DFT results

PBE+D3(BJ) run on monoclinic PtSnSe4 (C2/m), +2.4% biaxial strain in the (100) plane finished: theoretical band gap = 0.00 eV